Compound; Symmetry; Theory; α²F-weighted log-average phonon energy from r2SCAN [meV]; Clean-limit London penetration depth (r2SCAN) [nm]; ξ0 (clean limit, r2SCAN) [nm]; Relative width of the superconducting gap distribution on the Fermi surface (r2SCAN functional) [%]; r2SCAN product λ⟨ω²⟩ of EPC constant and mean square phonon frequency [meV²]
TaCaN2; R-3m; r²SCAN; 17.8; 55; 22; 25; 1308